| compound | space group | method | remark | magnetization M [Bohr magnetons per atom] |
|---|---|---|---|---|
| SrBr2Cl4 | Cmce | r2SCAN+rVV10 | - | 0.00 |
| Zr2TiCo3NiSn3 | P3m1 | PBEsol | the magnetic order is undecided | 0.10 |
| Cu2CSe3 | P1 | r2SCAN+rVV10 | - | 0.00 |
| Zn11Sn3Ge4Sb2Te10 | I-4m2 | r2SCAN+rVV10 | - | 0.00 |
| ZrTiWS7 | Pmma | r2SCAN+rVV10 | - | 0.00 |
| potassium silicofluoride | Fm-3m | r2SCAN+rVV10 | - | 0.00 |
| BiMoO3 | R3c | r2SCAN+rVV10 | - | 0.00 |
| Sc2TiS4 | Fd-3m | r2SCAN | - | 0.00 |
| BaBe(CO3)2 | I-42d | HSE06 | - | 0.00 |
| SrYO2 | P21/m | r2SCAN | - | 0.00 |
| Fe2Ga2VO8 | P21/m | r2SCAN+U | - | 0.00 |
| Ti8C3N | P63mc | r2SCAN | - | 0.00 |
| LaAgMgSe3 | Pc | r2SCAN | - | 0.00 |
| Nb2VTeSe8 | P21/m | r2SCAN+D4 | - | 0.00 |
| LiBa4GaSb4 | I222 | r2SCAN+rVV10 | - | 0.00 |
| AcFe2Ge2 | I4/mmm | r2SCAN | - | 0.00 |